{"formula": "AgNiO2", "sg": "C2/m", "xc": "r²SCAN", "remark": "doubtful: a missing or small moment may come from starting with too little spin, or none", "electronic density of states near the Fermi level (within about 0.2 eV) [states/eV per atom]": 0.224}